{"formula": "α-quartz O2Si", "sg": "P3_221", "xc": "PBEsol+D3(BJ)", "average electronic part of the relative permittivity": 2.489, "direction-averaged n(0)": 1.577, "extraordinary minus ordinary refractive index": 0.010, "experimental value": "electronic permittivity = 2.4 (α-quartz), refractive index = 1.54 (quartz, at 633 nm), size of the birefringence = 0.009 (quartz, approximate value)"}